DFT results

| Compound | Symmetry | System | Functional | Remark | Result |
|---|---|---|---|---|---|
| SnSi₂ | P2/m | Si-site N (site 2 of 4), on 1 of 16 sublattice sites | r2SCAN meta-GGA | - | substitution energy 1.09 eV |
| SnGe2 | I41/amd | (001) surface, 4.5 Å film, hydrogen-capped | PET-MAD-S 1.6 (machine-learned potential) | - | surface energy relative to the bulk and H2 molecules 0.605 J/m² |
| laurionite-type SrHOI | - | (110)-oriented surface, slab thickness = 9.2 Å | r2SCAN+rVV10 | - | electron affinity 2.13 eV |
| CaCu5-type Pt₅Sr | - | neutral vacancy on the Pt sublattice (6-fold site), 36 atoms per supercell | r2SCAN meta-GGA | - | density of states within about 0.4 eV of the Fermi level 0.668 states/eV per atom |
| ordered Ga₁.₅Al₁.₅N₂P | P-4m2 | neutral antisite Al on the P sublattice, 48 atoms per supercell | r2SCAN+D4 | doubtful: the moment doesn't fit the electron count, so bands are partly filled on this k-mesh | net spin moment of the cell 0.667 μB; largest spin moment on one atom 0.118 μB |
| Sn₂MoNbS₈ | Pmm2 | Sn-site Ga (site 2 of 2), on 1 of 4 sublattice sites | SevenNet-0 (machine-learned potential) | doubtful: it includes the strain energy of another functional's geometry | substitution energy 0.00 eV |
| ZrLa₂CaO₆ | R-3 | (11-20)-oriented surface, slab thickness = 8.9 Å | DFT (PBEsol) | - | surface energy 0.96 J/m² |
| In₂ZnSc | Cmcm | (001)-oriented surface, slab thickness = 7.4 Å | HSE06 hybrid DFT | doubtful: it includes the strain energy of another functional's geometry | surface energy 0.80 J/m² |